MACE-MPA-0 (machine-learned potential) run on Fe3Al2 (Fdd2) finished: formation energy = -0.2 eV/atom
DFT (PBEsol) run on HgBiAs (R3m), (11-20) surface, 10.0 Å film finished: mean nearest-neighbour distance = 2.780 Å, extent of the slab's atomic coordinates along the surface normal = 8.789 Å, shortest nearest-neighbor distance = 2.577 Å
hybrid DFT (HSE06) run on hexagonal La5Sn3O (P6_3/mcm, hexagonal), Bi incorporated on the Sn sublattice, 1 in every 12 substituted finished: energy of substitution = -0.5 eV
hybrid DFT (HSE06) run on orthorhombic SnSi4C2Ge3 (Imm2, orthorhombic) (remark: doubtful: it includes the strain energy of another functional's geometry) finished: formation energy = 0.3 eV/atom
DFT (r2SCAN) run on Ir2Ni (Pnma), (001) surface, 11.8 Å film finished: mean nearest-neighbour distance = 2.548 Å, extent of the slab's atomic coordinates along the surface normal = 10.32 Å, shortest nearest-neighbor distance = 2.496 Å
DFT (r2SCAN) run on orthorhombic Ta3TiCo12 (Immm, orthorhombic) (remark: doubtful) finished: calculated energy band gap = 0.0 eV
PET-OMat-S (machine-learned potential) run on monoclinic Y2CrMoCSi2(010) slab (Cm, monoclinic), film thickness 9.3 Å finished: surface energy = 1.9 J/m2
DFT (r2SCAN) run on rhombohedral InAlAsSb (R3m, rhombohedral), Zn incorporated on the Al sublattice, 1 in every 7 substituted finished: lattice constant a = 4.329 Å, lattice parameter c = 21.29 Å, average distance from the dopant site to its 4 nearest neighbors = 2.580 Å, relative change in mean atomic volume = -0.366 %
DFT (r2SCAN) run on monoclinic Sr2Ga2Ge(010) slab (C2/m, monoclinic), film thickness 8.4 Å finished: mean nearest-neighbour distance = 2.819 Å, extent of the slab's atomic coordinates along the surface normal = 7.023 Å, shortest nearest-neighbor distance = 2.480 Å
LDA+U run on orthorhombic Zn2VO4 (Imma, orthorhombic) finished: largest atomic spin magnetic moment = 1.021 μ_B
hybrid DFT (HSE06) run on monoclinic Eu2Zn3In (Cm, monoclinic) finished: calculated energy band gap = 0.0 eV
DFT (PBEsol) run on monoclinic MgGeNb2O8 (Cm, monoclinic), neutral Mg self-interstitial, cell size N_atoms = 36 (remark: doubtful: the cell isn't fully relaxed) finished: total magnetization of the cell = 0.665 μ_B, largest atomic spin magnetic moment = 0.201 μ_B
MACE-MPA-0 (machine-learned potential) run on monoclinic Sr4Zn2SbP3 (Cm, monoclinic) finished: isotropic aggregate V_S = 2.214 km s⁻¹, Debye characteristic temperature from elastic data = 244.8 K
HISS run on trigonal PtNi2Cu3 (P3m1, trigonal) finished: calculated energy band gap = 0.0 eV
DFT (r2SCAN) run on tetragonal Ti5Mn4Cu (P4/mmm, tetragonal) (remark: doubtful) finished: calculated energy band gap = 0.0 eV
HSE06+D3 run on Hf2SnSSe5 (Cm), sheet, 2 layers finished: ionization energy = 6.5 eV
hybrid DFT (HSE06) run on rhombohedral InSnBr3(11-20) slab (R3c, rhombohedral), film thickness 15.9 Å finished: electron affinity = 3.3 eV
DFT (r2SCAN) run on tetragonal TaWMo (I4mm, tetragonal) finished: DOS within ~0.2 eV of E_F = 0.379 states/eV per atom, ⟨v_F⟩ = 7.996 10⁵ m/s
DFT (r2SCAN) run on NbVW2Si2C6 (Cm) finished: formation energy = 0.1 eV/atom
r2SCAN+D3(BJ) run on trigonal TaTi2SiC4 (P3m1, trigonal) finished: DOS within ~0.2 eV of E_F = 0.268 states/eV per atom
DFT (LDA) run on orthorhombic ruthenium dinitride (Pnnm, orthorhombic), Cd incorporated on the Ru sublattice, 1 in every 8 substituted (remark: doubtful: it includes the strain energy of another functional's geometry) finished: energy of substitution = 1.9 eV
SevenNet-0 (machine-learned potential) run on orthorhombic Mg2RhIn (Cmcm, orthorhombic) finished: cell volume per atom = 18 Å3/atom
DFT (r2SCAN) run on rhombohedral CdRhF6 (R-3, rhombohedral), neutral vacant Rh site, 32-atom host supercell, chemical potentials taken from the elemental phases finished: formation enthalpy = 11.5 eV
PET-OMAD-S (machine-learned potential) run on monoclinic Tl2Ga2S3Te (Pm, monoclinic) finished: cell volume per atom = 24 Å3/atom